DFT results

According to r2SCAN, SnGeSi$_4$ (space group P3m1, trigonal) ([1$\bar{1}$00] axis strained uniaxially by +1.5%) has a lowest zone-center optical phonon frequency (negative if imaginary) of 63.61 cm^-1. According to PBE+D3(BJ), 2H-WSe$_2$ (+0.5% biaxial strain parallel to (0001)) has a lowest zone-center optical phonon frequency (negative if imaginary) of 25.91 cm^-1, an orientationally averaged electronic relative permittivity ε$_r$,∞ of 13.10 and a long-wavelength refractive index n$_∞$ averaged over polarisation directions of 3.620. Experiment gives unstrained WSe2 (P63/mmc) a refractive index of 4.5 (at 589 nm, only one index listed). At the LDA level, V$_2$N (vanadium nitride) (space group I4$_1$/amd, tetragonal) shows a lowest zone-center optical phonon frequency (negative if imaginary) of 177.3 cm^-1. According to LDA, TlGaPAs (space group Pmm2) has a lowest zone-center optical phonon frequency (negative if imaginary) of 46.95 cm^-1. At the SevenNet-l3i5 (machine-learned potential) level, ordered Cd$_{1.5}$Mg$_{0.5}$SnO$_4$ (space group Pm, monoclinic) shows a lowest zone-center optical phonon frequency (negative if imaginary) of 71.46 cm^-1. According to PET-OMAD-S (machine-learned potential), In4GaAs5 (space group I-4m2) has a lowest zone-center optical phonon frequency (negative if imaginary) of 42.15 cm^-1. According to LDA, VWN$_2$ (vanadium tungsten nitride) (space group P$\bar{3}$m1, trigonal) has a lowest zone-center optical phonon frequency (negative if imaginary) of 215.4 cm^-1. At the PET-MAD-S 1.6 (machine-learned potential) level, TiW (space group Cmmm) (+3% uniaxial strain along [010]) shows a lowest zone-center optical phonon frequency (negative if imaginary) of 151.7 cm^-1.